{"compound": "Ga-site-doped GaN (P63mc, [Mn]/([Mn]+[Ga]) = 2.78%, N_Mn = 1.2×10²¹ cm⁻³)", "system": "periodically repeated neutral impurity with 3m point symmetry, at the pure host's r2SCAN lattice constants, SOC not included", "method": "r²SCAN", "remark": "not checked against measurements", "projection of the CBM state onto Mn [%]": 0.5, "conduction band edge spin splitting (minority minus majority) [eV]": 0.021}